Computed values

## interstitial iron within the layer of free-standing single-layer 2H-WSe2
hybrid DFT (HSE06) results
remark: the same atoms are lower as another defect; such values missed their lab check
(0/−) charge transition level above the VBM: 1.72 eV
(0/−) charge transition level below the CBM: 0.36 eV
ε(0/-1) vs. vacuum: -3.76 eV

## monoclinic HfO2 (P21/c), P on O's site, on the O site with 3 Hf neighbours at a mean 2.08 Å, net spin 1 μB at charge +6 and 0 μB at charge +5, in a metastable form at charge +5
DD-r²SCAN results
remark: it has rearranged away from the named sites; one charge is never the lowest (negative U); an unsure charge correction
(6+/5+) charge transition level above the VBM: 1.87 eV
(6+/5+) charge transition level below the CBM: 4.71 eV

## diamond cubic silicon (Fd-3m), Ag_Si-H_i pair, N↑ − N↓ equivalent to 1 μB at q = +1 and 2 μB at q = 0
DFT (r2SCAN) results
remark: the spin is unsure; this method missed its lab check
(+/0) charge transition level above the VBM: 0.06 eV
(+/0) charge transition level below the CBM: 0.71 eV

## IGZO (P2/m), N_O-V_O pair, cation-ordered structure, lowest-energy configuration for each charge state
DFT (r2SCAN) results
remark: its two charges lie on unlike sites or axes; one charge would lose its carrier to a band; not checked against measurements
(+/−) charge transition level above the VBM: 1.90 eV
pressure coefficient of the (+1/-1) charge transition level with respect to the valence band edge: -24 meV/GPa
pressure coefficient of the depth of the (+1/-1) charge transition level below the conduction band edge: 44 meV/GPa

## rutile germania (P42/mnm), point defect Ga_Ge
hybrid DFT (HSE06) results
remark: the host's gap may be too narrow; not checked against measurements
(0/−) charge transition level above the VBM: 0.23 eV
(0/−) charge transition level below the CBM: 3.57 eV

## CaF2 (Fm-3m), interstitial W
DD-RSH-CAM results
remark: a lower state may be missing; the guest may have taken a host atom's site; spin-orbit coupling matters here, and is left out; less sure for a partly filled d or f shell; the carriers may be the host's own; a charge may not be stable; the host's gap may be too wide; this method missed its lab check
(5+/4+) charge transition level above the VBM: 4.00 eV
(5+/4+) charge transition level below the CBM: 9.34 eV

## hexagonal boron nitride, point defect Mo_B
r²SCAN+rVV10 with HSE06 band edges results
remark: less sure for a partly filled d or f shell; an unsure finite-size correction; the host's gap may be too narrow
(2+/+) charge transition level above the VBM: 0.60 eV
(2+/+) charge transition level below the CBM: 4.92 eV

## zinc-blende GeSi (F-43m), Li on Ge's site
DD-RSH-CAM results
remark: not converged with the cell's size; a charge may not be stable
(+/−) charge transition level above the VBM: 0.05 eV
(+/−) charge transition level below the CBM: 0.96 eV
(−/2−) charge transition level above the VBM: 0.77 eV
(−/2−) charge transition level below the CBM: 0.24 eV

## complex of N_S and an adjacent in-plane V_S in a free-standing 2H-phase MoS2 monolayer
hybrid DFT (HSE06) results
remark: such values missed their lab check
(+/0) charge transition level above the VBM: -0.01 eV
(+/0) charge transition level below the CBM: 2.23 eV
ε(+1/0) vs. vacuum: -6.39 eV
(0/−) charge transition level above the VBM: 1.01 eV
(0/−) charge transition level below the CBM: 1.21 eV
ε(0/-1) vs. vacuum: -5.37 eV

## F substitutional at the S site of freestanding single-layer 1T-SnS2
r²SCAN+rVV10+SOC results
remark: a carrier spreads over the cell; such values missed their lab check
(0/−) charge transition level above the VBM: 2.21 eV
(0/−) charge transition level below the CBM: -0.26 eV
ε(0/-1) vs. vacuum: -4.90 eV

## Cl substitutional at the S site of freestanding single-layer 1T-ZrS2
r²SCAN+rVV10 results
remark: a shallow level, mostly set by the cell's size; depends on the cell's size; such values missed their lab check
(+/0) charge transition level above the VBM: 1.33 eV
(+/0) charge transition level below the CBM: 0.20 eV
ε(+1/0) vs. vacuum: -5.47 eV

## an adatom of Pt on free-standing monolayer arsenene (buckled honeycomb)
rev-vdW-DF2 results
remark: the same atoms are lower as another defect; such values missed their lab check
(0/−) charge transition level above the VBM: 1.37 eV
(0/−) charge transition level below the CBM: 0.19 eV
ε(0/-1) vs. vacuum: -4.12 eV